Calculated properties

BiB2O4F (P32), (0001)-oriented surface, F termination above O, from the bulk band edges | DFT (r2SCAN) | E_vac − E_VBM: 7.1 eV
yttrium scandate (Ibca), (111)-oriented surface, O termination above 2 O, from the bulk band edges | DFT (r2SCAN) | E_vac − E_VBM: 6.2 eV
Sr3MgGe2 (Ibam), (011) surface, ending in Ge over Sr, from the bulk band edges | DFT (r2SCAN) | E_vac − E_VBM: 3.4 eV
C18H10CuN4O4 (P-1), (01-1)-oriented surface, H (out of CuCONH) termination above CH, CH (out of C2H), C (out of C2H), N, C, CuCON (out of CuCONH) and C, from the bulk band edges | r²SCAN+rVV10 | E_vac − E_VBM: 5.6 eV
C6H12Cl2GeSe2 (Cmc21), (110)-oriented surface, Cl termination above Cl, Ge, H, CH2, 2 H, H, C, CSe and H, from the bulk band edges | r²SCAN+rVV10 | E_vac − E_VBM: 5.8 eV
SnVO4 (Cmmm), (010) surface, ending in O over SnVO2, from the bulk band edges | hybrid DFT (HSE06) | E_vac − E_VBM: 7.5 eV
manganese gallium fluoride (MnGa2F6) (C2/c), (11-1)-oriented surface, F (out of GaF4) termination above Ga, GaF3 (out of GaF4) and F, from the bulk band edges | r²SCAN+U | E_vac − E_VBM: 7.3 eV
fresnoite-type barium titanium germanate (P4bm), (110)-oriented surface, Ba termination above 2 O, from the bulk band edges | DFT (r2SCAN) | E_vac − E_VBM: 5.6 eV
calcite-type InBO3 (R-3c), (01-12) surface, ending in half a plane of BO over O, from the bulk band edges | DFT (r2SCAN) | E_vac − E_VBM: 8.4 eV
indium aluminum oxide (In3AlO6) (R-3), (11-20)-oriented surface, half a plane of O termination above In and 2 O, from the bulk band edges | DFT (r2SCAN) | E_vac − E_VBM: 6.7 eV
Rb2Li2GeO4 (P-1), (001)-oriented surface, Rb termination above O, from the bulk band edges | hybrid DFT (HSE06) | E_vac − E_VBM: 4.5 eV
AgCd2AlTe4 (I-42m), (110) surface, ending in AgAlTe2 over Te, from the bulk band edges | hybrid DFT (HSE06) | E_vac − E_VBM: 5.7 eV